Computed values

compound; system; theory; remark; result
bare iridium(111); "reaction MoO2Cl2 → MoO2Cl* + Cl* at a full inhibitor layer of aniline (bound by aniline → aniline*; 1.3 per nm²), less one molecule per cell,, 1.59 nm² periodic slab, gas held at 10 Pa"; transition-state theory on rev-vdW-DF2//r2SCAN+rVV10; "not checked against measurements; an unconfirmed saddle; the product can fall back, so it assumes a further step that takes 1 s; with estimated vibrations"; "log10(r_net / s⁻¹) per site at 250 °C, competing reactions neglected 2.0; log10(r_net / s⁻¹) per site at 400 °C, competing reactions neglected 1.7; log10(r_net / s⁻¹) per site at 550 °C, competing reactions neglected 0.1"
hydroxylated monoclinic ZrO2(-111), with 4.5 bridging OH per nm², carrying the product of Ru(chd)(CO)3 → Ru(chd)(CO)2* + CO; reaction Ru(chd)(CO)2* + H2 → RuH(CO)2(chd·H)*, 1.33 nm² periodic slab, gas held at 10 Pa; transition-state theory on r2SCAN+rVV10; "not checked against measurements; other bonds change too; the adsorbed and transition states count from slightly different forms of the surface; the path runs on past a lower product; the product can fall back, so it assumes a further step that takes 1 s; the reference surface relaxed to a lower form; the saddle may be that of another motion; with estimated vibrations"; "log10(r_net / s⁻¹) per site at 150 °C, competing reactions neglected -17.2; log10(r_net / s⁻¹) per site at 250 °C, competing reactions neglected -15.8; log10(r_net / s⁻¹) per site at 350 °C, competing reactions neglected -14.9; log10(r_net / s⁻¹) per site at 450 °C, competing reactions neglected -14.2"
bare Ru(0001); "reaction Ru(EtCp)2 → C14H17Ru* + H* (by C-H scission; Ru(EtCp)2 = bis(ethylcyclopentadienyl)ruthenium) at a full inhibitor layer of CF3C2H4SH (bound by CF3C2H4SH → C3H4SF3* + ½ H2; 5.7 per nm²), less one molecule per cell,, 1.57 nm² cell, gas at 10 Pa"; transition-state theory on optB88-vdW//r2SCAN+rVV10; "not checked against measurements; assumes that the H is carried off; the reference layer relaxed to a lower form; with estimated vibrations"; "log10(r_net / s⁻¹) per site at 150 °C, competing reactions neglected -9.8; log10(r_net / s⁻¹) per site at 250 °C, competing reactions neglected -8.2; log10(r_net / s⁻¹) per site at 350 °C, competing reactions neglected -7.1"
amorphous HfO₂ surface with an OH density of 6.7 nm⁻²; "reaction Hf(NEtMe)4 → HfC12H32N4(H)* (in which the surface's O-H bond parts, with what it took from the surface in brackets; Hf(NEtMe)4 = tetrakis(ethylmethylamido)hafnium) at a full inhibitor layer of bis(dimethylamino)dimethylsilane (bound by SiMe2(NMe2)2 + H* → SiC4H12N* + C2H7N; 1.7 per nm²), less one molecule per cell,, 1.19 nm² periodic slab, gas held at 10 Pa"; transition-state theory on HSE06-D3(BJ)//r2SCAN+rVV10; "not checked against measurements; a product has no bond to the surface, and might desorb; crowded by its periodic images; one patch of a glass that a learned potential made; the product can fall back, so it assumes a further step that takes 1 s; with estimated vibrations"; "log10(r_net / s⁻¹) per site at 150 °C, competing reactions neglected -2.7; log10(r_net / s⁻¹) per site at 250 °C, competing reactions neglected -3.3; log10(r_net / s⁻¹) per site at 350 °C, competing reactions neglected -5.6"